Calculated properties

When mercury(II) selenide (HgSe) in No. 154 is calculated with SCAN0, the calculated Eg (direct) is 2.950 eV. When HgSe (F-43m) is measured, the band gap is 0.0 eV (zero-gap material).
When Fe2CuIO6 in No. 146 is calculated with LDA+U, the net magnetization is 0.00 Bohr magnetons per atom.
We ran WC on AgKC2 in No. 123 and found that its calculated band-gap energy is 2.36 eV.
When CdAgLaSb2 in No. 156 (at 2 GPa) is calculated with DFT-HSE06, the volume per atom is 27.8 A^3/atom.
When Sc3SiO in Pm-3m is calculated with WC, the density of states within about 0.4 eV of the Fermi energy is 0.857 states/eV per atom and the highest Gamma-point phonon wavenumber of the calculated cell is 544.1 cm^-1.
We ran r2SCAN+D3(BJ) on Zn2HgCdS4 in No. 160 (-1.5% uniaxial strain along [11-20]) and found that its elastic strain energy is 0.963 meV atom⁻¹ and its longitudinal stress in uniaxial tension (+) or compression (−) is -0.933 GPa.
We ran DFT-r2SCAN on NiZr3 in No. 123 and found that its density of states within about 0.2 eV of the Fermi energy is 0.806 states/eV per atom, its mean magnitude of the group velocity on the Fermi surface is 3.336 10⁵ m/s, its unscreened plasma energy averaged over polarisation directions is 4.067 eV, its intraband plasma energy for polarisation parallel to the basal plane is 4.134 eV, its c-axis Drude plasma frequency is 3.932 eV and its ρ0λ averaged over transport directions is 12.48 10⁻¹⁶ Ω m².
We ran DFT (LDA) on MgLiCsS2 in No. 12 and found that its formation energy is -1.59 eV atom⁻¹.
We ran DFT-r2SCAN on AuPdLaCa in No. 216 and found that its lattice parameter along the a axis is 7.292 angstrom, its crystallographic density Dx is 8.262 g/cm³ and its mean nearest-neighbour distance is 3.158 angstrom.
We ran GFN1-xTB (tight binding) on ordered Ga0.5Al0.5P in No. 160 and found that its volume per atom is 21.9 A^3/atom.
When strontium metaniobate (SrNb2O6) in No. 12 is calculated with HSE06+BSE, the exciton binding energy (lowest direct state) is 1.244 eV, the optical gap (lowest bright exciton) is 4.523 eV and the BSE refractive index at 589 nm is 2.044.
We ran DFT-r2SCAN on GaInCa2N2 in No. 99 and found that its density of states within about 0.2 eV of the Fermi energy is 0.131 states/eV per atom.